Calculated properties

Compound	Space group	System	Theory	Result
RuW₂Ta₂	I4/mmm	point defect Ru_Ta[0], 25-atom supercell	PBEsol	DOS within ~0.4 eV of EF 0.669 states/eV per atom
SnPtRuSc	I4̄m2	point defect Sb_Sn, substitution level 1/8	r2SCAN	lattice parameter a 4.298 Å; c-axis length 7.261 Å; average bond length at the dopant site (12 nearest neighbors) 2.889 Å; lattice volume change on a per-atom basis 0.066 %